When Ti-substituted In₂O₃ (Ia-3, 1.56% of In atoms replaced, dopant density 4.8×10²⁰ cm⁻³) (periodic array of neutral dopants, site beside 6 O, at the undoped r2SCAN lattice, a competing form, moved to the site beside 6 O, site symmetry -3) is calculated with DFT (r2SCAN) (remark: not checked against measurements), the energy relative to the preferred form with site symmetry 2 is 0.15 eV, the mean nearest-neighbor distance of Ti is 2.007 Å and the displacement of Ti from the lattice site is 0.00 Å.